Calculated properties

formula & symmetry & theory & result \\
\hline
Hf$_2$B$_2$N & P$\bar{6}$m2 & DFT (r2SCAN) & density 12.32 g/cm³; energy above competing phases 10 meV/atom; cohesive energy 7.38 eV/atom; states at Fermi level 0.14 per eV per atom \\
CsSrAsSe$_4$ & P2$_1$2$_1$2$_1$ & r2SCAN+rVV10 & energy of formation -1.08 eV/atom \\